Simulation summary

Q: What does MACE-MPA-0 (machine-learned potential) give for Ba2SnPbZr4O12 (Amm2) (remark: doubtful: the cell and its end members may not have kept one structure)?
A: The ΔE_mix vs. Pmm2 BaPbZr2O6 and Pmm2 BaSnZr2O6 is -3.295 meV/atom.